Q: What does r²SCAN give for ScZrNb18V18C38 [R-3]?
A: The E_f is -0.55 eV atom⁻¹.

Q: What does r²SCAN give for a Co10GeB3(100) slab [#225]?
A: The γ_surf is 2.40 J/m^2.